Within DFT-r2SCAN, Hf2Zr2CrFeAl6 in P-3m1 is found to have a volume of 17.1 Å³ per atom.

Within DFT-r2SCAN, BiRuO3F in Cc is found to have a largest atomic moment of 1.04 μB, a magnetisation of 0.00 T and a lead of parallel spins over the best other order of -7 meV per magnetic atom.